Calculated properties

crystal & system & theory & remark & charge transition level above the a-InGa$_3$Zn$_2$O$_8$ VBM for +1 → 0, at the fixed geometry of the initial charge state [eV] & Franck-Condon relaxation energy in charge state 0 after the vertical transition from +1 [eV] & mass-weighted displacement ΔQ between charge states +1 and 0 [amu^½ Å] \\
\hline
O_i near the a-HfO$_2$/a-InGa$_3$Zn$_2$O$_8$ interface & 1.0 Å into the amorphous InGa3Zn2O8 from interface 2, bonded to 1 Hf + 1 In + 2 O at charge +2, bonded to 2 Hf + 1 In at charge -2 & hybrid DFT (HSE06) & one site in one model; this method missed its lab check; includes rebonding & 2.67 & 1.64 & 5.2 \\